Calculated properties

According to r²SCAN, Sc3Ru2PdSn3 (space group P-62m) has a density of states at the Fermi level with spin-orbit coupling of 0.73 per eV per atom.